Calculated properties

hybrid DFT (HSE06) run on TiSe (titanium monoselenide) (P63/mmc, hexagonal), +1% uniaxial strain along [0001] finished: density of electronic states g(E) within roughly 0.2 eV on either side of the Fermi level = 0.336 states/eV per atom, ⟨v_F⟩ = 3.146 10⁵ m/s, strain energy = 1.047 meV/atom, uniaxial stress (tension positive) = 2.255 GPa
SG4 run on Lu2S (P4/nmm, tetragonal) finished: density of electronic states g(E) within roughly 0.2 eV on either side of the Fermi level = 0.625 states/eV per atom
hybrid DFT (HSE06) run on WC-type tantalum carbide (P-6m2, hexagonal), +1.12% shear strain between [11-20] and [1-100] finished: density of electronic states g(E) within roughly 0.2 eV on either side of the Fermi level = 0.659 states/eV per atom, ⟨v_F⟩ = 4.433 10⁵ m/s, strain energy = 0.878 meV/atom, shearing stress (τ) = 2.188 GPa
hybrid DFT (HSE06) run on YPt3P (P4mm, tetragonal) finished: density of electronic states g(E) within roughly 0.2 eV on either side of the Fermi level = 0.352 states/eV per atom
HISS+SOC run on MgPt2Al (I4/mmm, tetragonal), on the lattice of MgPt2In finished: density of electronic states g(E) within roughly 0.2 eV on either side of the Fermi level = 0.177 states/eV per atom, ⟨v_F⟩ = 12.96 10⁵ m/s
DFT (PBEsol) run on InGeGaTe3 (P3m1, trigonal) finished: density of electronic states g(E) within roughly 0.2 eV on either side of the Fermi level = 0.445 states/eV per atom, intraband plasma frequency ω_p (isotropic average) = 4.482 eV, basal-plane Drude plasma energy ħω_p = 4.432 eV, intraband plasma frequency ω_p (E ∥ c) = 4.582 eV, direction-averaged ρλ = 20.01 10⁻¹⁶ Ω m², in-plane ρλ product = 20.28 10⁻¹⁶ Ω m²
vdW-DF-cx run on SiSn (Pmna) finished: density of electronic states g(E) within roughly 0.2 eV on either side of the Fermi level = 0.092 states/eV per atom
rVV10 run on HfTiSe2Te2 (P3m1, trigonal), +2% biaxial strain in the (0001) plane finished: density of electronic states g(E) within roughly 0.2 eV on either side of the Fermi level = 0.365 states/eV per atom, strain energy = 5.761 meV/atom, mean in-plane stress σ_∥ (positive = tensile) = 1.748 GPa
WC run on SrCaPt3Zn (R3m), at 20 GPa finished: density of electronic states g(E) within roughly 0.2 eV on either side of the Fermi level = 0.244 states/eV per atom
hybrid DFT (HSE06) run on LaFe2C2 (I4/mmm), +4.5% biaxial strain in the (001) plane finished: density of electronic states g(E) within roughly 0.2 eV on either side of the Fermi level = 0.284 states/eV per atom, strain energy = 63.69 meV/atom, mean in-plane stress σ_∥ (positive = tensile) = 18.22 GPa
BEEF-vdW run on YCuPdIn (F-43m, cubic) finished: density of electronic states g(E) within roughly 0.2 eV on either side of the Fermi level = 0.619 states/eV per atom, ⟨v_F⟩ = 5.458 10⁵ m/s
N12 run on LaLu2Zn (P4mm) finished: density of electronic states g(E) within roughly 0.2 eV on either side of the Fermi level = 1.127 states/eV per atom, ⟨v_F⟩ = 2.593 10⁵ m/s
hybrid DFT (HSE06) run on CuYGe (P63mc, hexagonal) finished: density of electronic states g(E) within roughly 0.2 eV on either side of the Fermi level = 0.126 states/eV per atom, Hill shear modulus = 56.34 GPa, polycrystalline Young's modulus (Hill) = 138.7 GPa, single-crystal elastic constant C11 = 198.8 GPa, single-crystal elastic constant C12 = 56.50 GPa, single-crystal elastic constant C13 = 63.51 GPa
hybrid DFT (HSE06) run on Zr2TiCu2In3 (Amm2, orthorhombic) finished: density of electronic states g(E) within roughly 0.2 eV on either side of the Fermi level = 0.320 states/eV per atom, electron spin polarization in an energy window around E_F = -21.12 %, highest spin moment of any atom = 0.866 Bohr magnetons
DFT (PBEsol) run on InB3Sb4 (Cm, monoclinic) finished: density of electronic states g(E) within roughly 0.2 eV on either side of the Fermi level = 0.144 states/eV per atom
vdW-DF-cx run on Sc5Co4Ni (P4/mmm, tetragonal) finished: density of electronic states g(E) within roughly 0.2 eV on either side of the Fermi level = 0.570 states/eV per atom, electron spin polarization in an energy window around E_F = 22.50 %, highest spin moment of any atom = 0.376 Bohr magnetons
optB88-vdW run on InBiO2 (P63/mmc, hexagonal), -3.6% biaxial strain in the (11-20) plane finished: density of electronic states g(E) within roughly 0.2 eV on either side of the Fermi level = 0.150 states/eV per atom, mean in-plane stress σ_∥ (positive = tensile) = -8.392 GPa
DFT (r2SCAN) run on W5Ag (Cmmm, orthorhombic), -1% biaxial strain in the (001) plane finished: density of electronic states g(E) within roughly 0.2 eV on either side of the Fermi level = 0.740 states/eV per atom, strain energy = 4.828 meV/atom, mean in-plane stress σ_∥ (positive = tensile) = -4.970 GPa
HLE17 run on RuNi8 (I4/mmm, tetragonal) finished: density of electronic states g(E) within roughly 0.2 eV on either side of the Fermi level = 1.006 states/eV per atom, electron spin polarization in an energy window around E_F = -76.41 %, highest spin moment of any atom = 1.926 Bohr magnetons
hybrid DFT (HSE06) run on Sc2NiP (Amm2, orthorhombic) finished: density of electronic states g(E) within roughly 0.2 eV on either side of the Fermi level = 0.390 states/eV per atom, ⟨v_F⟩ = 3.846 10⁵ m/s, Hill shear modulus = 74.52 GPa, polycrystalline Young's modulus (Hill) = 184.7 GPa, Poisson's ratio (Voigt–Reuss–Hill average) = 0.239, polycrystalline P-wave velocity = 6.978 km s⁻¹
hybrid DFT (HSE06) run on Ti6PdPt (Pm-3) finished: density of electronic states g(E) within roughly 0.2 eV on either side of the Fermi level = 0.823 states/eV per atom
DFT (LDA) run on CoAuCu (P3m1, trigonal) finished: density of electronic states g(E) within roughly 0.2 eV on either side of the Fermi level = 1.055 states/eV per atom, ⟨v_F⟩ = 3.131 10⁵ m/s, electron spin polarization in an energy window around E_F = -68.89 %, highest spin moment of any atom = 1.626 Bohr magnetons
DFT (r2SCAN) run on YPt2Sn (Fm-3m, cubic) finished: density of electronic states g(E) within roughly 0.2 eV on either side of the Fermi level = 0.466 states/eV per atom, ⟨v_F⟩ = 7.728 10⁵ m/s, intraband plasma frequency ω_p (isotropic average) = 6.255 eV, direction-averaged ρλ = 10.39 10⁻¹⁶ Ω m²
TM run on MgWRh2 (P4/mmm, tetragonal) finished: density of electronic states g(E) within roughly 0.2 eV on either side of the Fermi level = 0.596 states/eV per atom, ⟨v_F⟩ = 5.640 10⁵ m/s